DFT results

r2SCAN ΔSCF on r2SCAN+rVV10 geometries predicts that a surface Al atom (bonded to 5 O; 1.5 Å below the adsorbate-free surface's top heavy atom; one of 2 alike) beside the adsorbed product of the step HfCl3* → HfCl2* + Cl* (earlier: HfCl4 dissociates at its bond to Cl) on clean α-Al2O3(0001) surface (areal coverage of 0.73 per square nanometer) (remark: its lab check passed, but had no case like this; the product may have lower forms) has an Al 2p3/2 CLS relative to the substrate component of 0.19 eV, an Al 2p3/2 initial-state shift vs. the substrate line of 0.04 eV and an Al 2p3/2 final-state shift vs. the substrate line of 0.15 eV.

PBEsol ΔSCF on r2SCAN+rVV10 geometries predicts that a surface Al atom (bonded to 6 Ni and 2 Al, and to 2 F of the adsorbate; 0.2 Å above the adsorbate-free surface's top heavy atom) beside reacted XeF2 (split into Xe (with no bond to the surface) and 2 × F (on Al)) on bare NiAl(110) (coverage 1.08 per nm²) (remark: its lab check passed, but had no case like this; other products may be lower) has an Al 2p3/2 CLS relative to the substrate component of 1.09 eV.